According to PBE, Mn2NBr in R-3m, #166 (remark: not the ground state; doubtful) has a spin polarisation near the Fermi level of 7.33 %.
According to PBEsol, Cr2MnP3 in P-3m1, #164 has a spin polarisation near the Fermi level of 8.73 % and a largest spin moment on one atom of 1.285 μB.
At the optB88-vdW level, MnAuAl4 in I422, #97 (remark: doubtful) shows a spin polarisation near the Fermi level of 6.94 %.
At the revTPSS level, Bi2RuAlO6 in P4/mmm, #123 shows a spin polarisation near the Fermi level of -26.63 % and a largest spin moment on one atom of 0.780 μB.
At the r2SCAN level, Pt4GeV in P-6m2, #187 (biaxially strained by +2.4% in the (0001) plane) shows a spin polarisation near the Fermi level of 42.93 %, a largest spin moment on one atom of 1.717 μB, an energy relative to the unstrained cell of 20.40 meV/atom and a mean in-plane stress, positive in tension of 8.732 GPa.
At the PBEsol level, Fe3Mn6GeSi2 in P-3m1, #164 shows a spin polarisation near the Fermi level of 15.47 % and a largest spin moment on one atom of 2.131 μB.
According to PBEsol, Ba2BiVO6 in P4/mmm, #123 (remark: doubtful) has a spin polarisation near the Fermi level of 38.98 % and a largest spin moment on one atom of 0.406 μB.
According to PBEsol, NiPd in Pm-3m (remark: doubtful) has a spin polarisation near the Fermi level of -61.74 %.